Q: What does DD-RSH-CAM give for potassium in an interstitial position (K(i)) in Hf1 O4 Zr1 (P-1) (atomically ordered alloy) (remark: this charge state isn't settled)?
A: The r_min(K–O), charge state q = -1 is 2.25 Å, the r_min(K–O), charge state q = -2 is 2.26 Å and the r_min(K–O), charge state q = -3 is 2.26 Å.